Calculated properties

Q: What does r2SCAN+D3(BJ)-ATM give for the (10-10) face of MgScGa (P-62m) (d_slab = 6.0 Å)?
A: The γ_surf is 1.6 J/m².

Q: What does HSEsol give for a Nb_Mo^× center in NbMo2Si6 (C222) (periodic cell with 36 atoms)?
A: The near-Fermi-level density of states (DOS, window half-width ≈ 0.4 eV) is 0.217 states/eV per atom.

Task: estimate the rMS-RPBEl result for PtAu4Ag (Cmc21).
Answer: near-Fermi-level density of states (DOS, window half-width ≈ 0.4 eV) 0.360 states/eV per atom

Q: What does HSE06 give for the (11-20) face of Sc4PdZnGa2 (R-3m) (d_slab = 7.0 Å)?
A: The near-Fermi-level density of states (DOS, window half-width ≈ 0.2 eV) is 0.515 states/eV per atom.